First-principles data

[DFT-LDA] chalcopyrite CuInSe₂, pressure: 0.5 GPa: lowest Γ-point phonon frequency excluding acoustic modes (imaginary reported as negative) = 57.07 cm⁻¹
[GGA-PBEsol] HfTiS₂Se₂ (space group C2, no. 5): lowest Γ-point phonon frequency excluding acoustic modes (imaginary reported as negative) = 45.79 cm⁻¹, direction-averaged optical dielectric constant = 7.064, polarization-averaged long-wavelength refractive index = 2.658
[rigid-ion Morse (force field)] Mg₄Sn₂SiGeO₁₂ (space group R3, no. 146): lowest Γ-point phonon frequency excluding acoustic modes (imaginary reported as negative) = 132.5 cm⁻¹
[PBE+D2] ordered Si₀.₆₂₅Ge₀.₃₇₅ (space group P-43m, no. 215), pressure: 1 GPa: lowest Γ-point phonon frequency excluding acoustic modes (imaginary reported as negative) = 91.01 cm⁻¹